{"compound": "gas-phase dissociative ionization e⁻ + Hf(CH2tBu)Cl3 → HfCl3 + CH2tBu⁺ (rearranged) + 2 e⁻", "method": "PBE0-D3(BJ)//ωB97X-D3(BJ)", "remark": "not checked against measurements", "thermochemical onset at 0 K [eV]": 9.61}
{"compound": "dissociative electron attachment to gas-phase GeCl3(NH2) yielding Cl⁻ and GeCl2(NH2)", "method": "ωB97M-V//ωB97X-D3(BJ)", "remark": "not checked against measurements", "thermochemical onset at 0 K [eV]": 0.27}
{"compound": "gas-phase dissociative attachment (e + WCl5(NCO) → NCO⁻ + WCl5)", "method": "PBE0-D3(BJ)//ωB97X-D3(BJ)", "remark": "not checked against measurements", "thermochemical onset at 0 K [eV]": -0.71}
{"compound": "gas-phase ion-pair formation e⁻ + GeMe2I → GeMeI⁺ + CH3⁻ + e⁻", "method": "ωB97M-V//ωB97X-D3(BJ)", "remark": "not checked against measurements", "thermochemical onset at 0 K [eV]": 10.12}
{"compound": "gas-phase ion-pair formation e⁻ + MgMe(NH2) → MgMe⁺ + NH2⁻ + e⁻", "method": "CCSD(T)//ωB97X-D3(BJ)", "remark": "not checked against measurements", "thermochemical onset at 0 K [eV]": 9.52}
{"compound": "the gas-phase dissociative electron attachment e⁻ + CdH2 → CdH⁻ + H", "method": "PBE0-D3(BJ)//ωB97X-D3(BJ)", "remark": "not checked against measurements", "thermochemical onset at 0 K [eV]": 2.00}
{"compound": "gas-phase dissociative electron attachment e⁻ + Mo(OMe)4 → Mo(OMe)3 + OCH3⁻", "method": "PBE0-D3(BJ)//ωB97X-D3(BJ)", "remark": "not checked against measurements; a ground state's spin is unsure", "thermochemical onset at 0 K [eV]": 1.55}
{"compound": "gas-phase ion-pair formation e⁻ + IrCp(CO)(PF3) → Ir(CO)(PF3)⁺ + Cp⁻ + e⁻", "method": "PBE0-D3(BJ)//ωB97X-D3(BJ)", "remark": "not checked against measurements", "thermochemical onset at 0 K [eV]": 10.67}
{"compound": "gas-phase dissociative ionization e⁻ + CoCp(CNMe) → CoCp⁺ + CNMe + 2 e⁻", "system": "CNMe: methyl isocyanide", "method": "PBE0-D3(BJ)//ωB97X-D3(BJ)", "remark": "not checked against measurements", "thermochemical onset at 0 K [eV]": 8.77}
{"compound": "gas-phase EI fragmentation pathway ReO2Cl3 + e⁻ → ReOCl3 + O⁺ + 2e⁻", "method": "r2SCAN-D4//ωB97X-D3(BJ)", "remark": "not checked against measurements", "thermochemical onset at 0 K [eV]": 18.62}
{"compound": "gas-phase EI fragmentation pathway CFClBr2 + e⁻ → CFClBr + Br⁺ + 2e⁻", "method": "CCSD(T)//ωB97X-D3(BJ)", "thermochemical onset at 0 K [eV]": 14.18}
{"compound": "gas-phase EI fragmentation pathway MoCl3Br + e⁻ → MoCl2Br + Cl⁺ + 2e⁻", "method": "B2GP-PLYP-D3(BJ)//ωB97X-D3(BJ)", "remark": "not checked against measurements", "thermochemical onset at 0 K [eV]": 16.41}
{"compound": "gas-phase ion-pair formation e⁻ + V(O)Me3 → VMe3⁺ (rearranged) + O⁻ + e⁻", "method": "CCSD(T)//ωB97X-D3(BJ)", "remark": "not checked against measurements; some of this molecule's thresholds have a large triples correction", "thermochemical onset at 0 K [eV]": 12.38}
{"compound": "dissociative attachment process e + GeBrI → I + GeBr⁻ in the gas phase", "method": "ωB97M-V//ωB97X-D3(BJ)", "remark": "not checked against measurements", "thermochemical onset at 0 K [eV]": 1.30}
{"compound": "the gas-phase dissociative electron attachment e⁻ + TiF4(PH3) → TiF3(PH3) + F⁻", "method": "ωB97M-V//ωB97X-D3(BJ)", "remark": "not checked against measurements", "thermochemical onset at 0 K [eV]": 1.99}
{"compound": "gas-phase EI fragmentation pathway BeI2 + e⁻ → BeI + I⁺ + 2e⁻", "method": "PBE0-D3(BJ)//ωB97X-D3(BJ)", "remark": "not checked against measurements", "thermochemical onset at 0 K [eV]": 14.30}
{"compound": "gas-phase dissociative ionization e⁻ + Ta(OEt)3 → Ta(OEt)2 + OEt⁺ (rearranged) + 2 e⁻", "method": "ωB97M-V//ωB97X-D3(BJ)", "remark": "not checked against measurements; a ground state's spin is unsure", "thermochemical onset at 0 K [eV]": 10.99}
{"compound": "ion-pair production in the gas phase (e + Ta(GeH3)Cl4 → TaCl4⁺ + GeH3⁻ + e)", "method": "B2GP-PLYP-D3(BJ)//ωB97X-D3(BJ)", "remark": "not checked against measurements", "thermochemical onset at 0 K [eV]": 7.54}
{"compound": "gas-phase dissociative ionization e⁻ + VMe4 → VMe3 + CH3⁺ + 2 e⁻", "method": "B2GP-PLYP-D3(BJ)//ωB97X-D3(BJ)", "remark": "not checked against measurements", "thermochemical onset at 0 K [eV]": 12.12}
{"compound": "the gas-phase dissociative electron attachment e⁻ + PdCp(NH2) → PdCp + NH2⁻", "method": "r2SCAN-D4//ωB97X-D3(BJ)", "remark": "not checked against measurements; a structure keeps a stray imaginary mode", "thermochemical onset at 0 K [eV]": 1.95}
{"compound": "the gas-phase dissociative electron attachment e⁻ + ZnH(NH2) → Zn(NH2) + H⁻", "method": "B2GP-PLYP-D3(BJ)//ωB97X-D3(BJ)", "remark": "not checked against measurements", "thermochemical onset at 0 K [eV]": 2.88}
{"compound": "reaction TiI3(g) + e⁻ → TiI2⁺(g) + I(g) + 2e⁻", "method": "PBE0-D3(BJ)//ωB97X-D3(BJ)", "remark": "not checked against measurements; includes a large, rough spin-orbit shift", "thermochemical onset at 0 K [eV]": 10.73}
{"compound": "the gas-phase dissociative electron attachment e⁻ + GaCl(NH2)2 → Ga(NH2)2⁻ + Cl", "method": "PBE0-D3(BJ)//ωB97X-D3(BJ)", "remark": "not checked against measurements", "thermochemical onset at 0 K [eV]": 3.16}
{"compound": "the gas-phase ion-pair formation e⁻ + Si2H5(NiPr2) → SiH3SiH2N(CH(CH3)2)CHCH3⁺ + CH3⁻ + e⁻", "system": "parent molecule: (diisopropylamino)disilane", "method": "PBE0-D3(BJ)//ωB97X-D3(BJ)", "remark": "not checked against measurements", "thermochemical onset at 0 K [eV]": 8.47}
{"compound": "the gas-phase dissociative electron attachment e⁻ + H2NO → HNO + H⁻", "method": "CCSD(T)//ωB97X-D3(BJ)", "remark": "not checked against measurements", "thermochemical onset at 0 K [eV]": 1.89}
{"compound": "the gas-phase dissociative ionization e⁻ + CH2ClCH2Cl → CH2ClCHCl + H⁺ + 2 e⁻", "system": "parent molecule: 1,2-dichloroethane", "method": "r2SCAN-D4//ωB97X-D3(BJ)", "thermochemical onset at 0 K [eV]": 17.46}
{"compound": "gas-phase ion-pair formation e⁻ + GaH3(NMe3) → GaH2(NMe3)⁺ + H⁻ + e⁻", "method": "r2SCAN-D4//ωB97X-D3(BJ)", "remark": "not checked against measurements", "thermochemical onset at 0 K [eV]": 8.21}
{"compound": "the gas-phase dissociative ionization e⁻ + CaBr → Ca + Br⁺ + 2 e⁻", "method": "CCSD(T)//ωB97X-D3(BJ)", "remark": "not checked against measurements", "thermochemical onset at 0 K [eV]": 15.14}
{"compound": "ion-pair production in the gas phase (e + WOI2 → WI2⁺ + O⁻ + e)", "method": "CCSD(T)//ωB97X-D3(BJ)", "remark": "not checked against measurements; some of this molecule's thresholds have a large triples correction", "thermochemical onset at 0 K [eV]": 13.91}
{"compound": "gas-phase DEA channel Al(SiH3)3 + e⁻ → Al(SiH3)2⁻ + SiH3", "method": "PBE0-D3(BJ)//ωB97X-D3(BJ)", "remark": "not checked against measurements", "thermochemical onset at 0 K [eV]": 1.02}
{"compound": "gas-phase dissociative electron attachment e⁻ + ZrCl4(PMe3) → ZrCl3(PMe3) + Cl⁻", "method": "r2SCAN-D4//ωB97X-D3(BJ)", "remark": "not checked against measurements", "thermochemical onset at 0 K [eV]": 1.12}
{"compound": "the gas-phase dissociative electron attachment e⁻ + CF3Br → CF3⁻ + Br", "method": "CCSD(T)//ωB97X-D3(BJ)", "remark": "not checked against measurements", "thermochemical onset at 0 K [eV]": 1.19}